Simulation summary

Be3Te4Zn in P-43m, #215, substitutional Sb on the Te site (Sb_{Te}), sublattice concentration 1/32 by r2SCAN+SOC (remark: doubtful: it includes the strain energy of another functional's geometry) → substitution energy E_sub 1.72 eV
Pt9AlSn2 in P4/mmm, neutral Al-on-Sn antisite, 24-atom cell, from the pure elements by PET-MAD-S 1.6 (machine-learned potential) → defect formation energy -1.21 eV
Hf5GaSb3 in P63/mcm, Pb substituting for Sb, 1 in 12 by SCAN → density of states within about 0.4 eV of the Fermi energy 0.386 states/eV per atom
fluorite-type platinum dialuminide, bismuth substitutional on aluminum, site fraction 1/16 by HSE06 (remark: doubtful: it includes the strain energy of another functional's geometry) → substitution energy E_sub 1.77 eV
RuFeAl2 in Fm-3m by PBEsol → lowest zone-centre optic mode frequency (negative when imaginary) 215.5 1/cm
manganese selenide in R-3m, #166, substitutional Sb on the Se site (Sb_{Se}) (site 1 of 2), sublattice concentration 1/12 by PBEsol (remark: not the ground state) → a 3.742 Å, length of lattice vector c 26.42 Å, average of the 6 shortest interatomic distances from the doping site 2.716 Å, ΔV_atom/V_atom 1.282 %
Ga3Al2As3Sb2 in Cm, (010) surface, 4.1 Å film by PET-MAD-S 1.6 (machine-learned potential) → specific surface energy 0.55 J/m^2
AgMnSe2 in P-3m1, #164, neutral antisite Mn on the Ag sublattice (Mn_{Ag}), 36-site supercell by HSE06 → net spin magnetization integrated over the cell 42 μ_B, max. atomic spin moment ms 4.662 μ_B
Co2MgZr in Fm-3m, #225 by HSE06 → density of states within about 0.2 eV of the Fermi energy 0.128 states/eV per atom
CrIr2Pd in R-3m, #166 by r²SCAN → calculated band-gap energy 0.00 eV
Br5K2Ni in P4/mmm, #123, substitutional Cl on the Br site (Cl_{Br}) (5-fold site), sublattice concentration 1/20 by PBEsol (remark: doubtful) → net spin magnetization integrated over the cell 0.020 μ_B
Al3IrNiRh in P3m1, #156, substitutional Hg on the Al site (Hg_{Al}) (next to 3 Ir, 2 Ni and 3 Rh), sublattice concentration 1/18 by r²SCAN → density of states within about 0.4 eV of the Fermi energy 0.477 states/eV per atom